Calculated properties

GaN with an a-Al0.6Zn0.4O0.95N0.24 overlayer by dielectric-dependent PBE0 (remark: a learned potential made the glass) => calculated forbidden gap width of the dielectric 4.61 eV
4H-SiC with an a-Ti0.7Nb0.3O2.15 overlayer by dielectric-dependent PBE0 (remark: a learned potential made the glass) => calculated forbidden gap width of the dielectric 5.05 eV
GaN with an a-ZrO2 overlayer by dielectric-dependent PBE0 (remark: a learned potential made the glass) => calculated forbidden gap width of the dielectric 5.45 eV